Calculated properties

formula  space group  theory  E_form [eV per atom]
C2 Sb1 Zr3  P63/mmc  r²SCAN  -1.0
CaAg3F12  R-3c  r²SCAN  -1.6
Au3 Hf2 Pd4  C2/m  r²SCAN  -0.7
O5 Pb2 U1  C2/c  r²SCAN  -2.3
Hg1 K2 O2  I4/mmm  r²SCAN  -1.2
CaFeAs2O7  P21/c  r2SCAN+U  -1.9
Al2 Sc1 Ta1  P4/mmm  r²SCAN  -0.4
Be1 Pd1 Si2 Th1  I-4m2  r²SCAN  -0.7